Calculated properties

formula & space group & method & colour CIELAB (L*) & colour CIELAB (a*) & colour CIELAB (b*) & colour CIELAB (C*) \\
\hline
In2Hf3S6 & C2/m & r2SCAN meta-GGA & 56 & 6 & -13 & 15 \\